Within LDA, the midpoint configuration between AbC AcB and AbC BaC in antiparallel-stacked bilayer HfSe₂ (layers pressed together at 1 GPa, registry given from bottom to top, anions as capital letters) (remark: not checked against measurements) is found to have an energy (enthalpy) relative to AbC AcB stacking of 18.23 meV per unit cell and an interlayer spacing between the facing atomic planes of 2.943 Å.
an antiparallel bilayer of PtSe2 with its upper layer shifted 5/12 of the cell's long diagonal from AbC CbA stacking (under a vertical pressure of 1 GPa, sites lettered from the bottom, anions in capitals, AbC AcB is at 1/3) was studied in r2SCAN+rVV10 (remark: not checked against measurements), where its energy (enthalpy) relative to AbC AcB stacking equals 20.16 meV per unit cell, its interlayer spacing between the facing atomic planes equals 2.901 Å and its electrostatic potential step (vacuum above minus below) equals 64.7 mV.
the midpoint configuration between AbC AcB and AbC BaC in antiparallel-stacked bilayer HfS₂ (layers pressed together at 4 GPa, registry given from bottom to top, anions as capital letters) was studied in rev-vdW-DF2 (remark: not checked against measurements; sensitive to the choice of valence shells), where its energy (enthalpy) relative to AbC AcB stacking equals 33.19 meV per unit cell and its interlayer spacing between the facing atomic planes equals 2.738 Å.
an antiparallel bilayer of PtS2 in AbC CbA stacking (under a vertical pressure of 8 GPa, sites lettered from the bottom, anions in capitals) was studied in HSE06-D3(BJ) on r2SCAN+rVV10 geometries (remark: not checked against measurements; sensitive to the layer spacing, which this method didn't relax), where its energy (enthalpy) relative to AbC AcB stacking equals 597.57 meV per unit cell.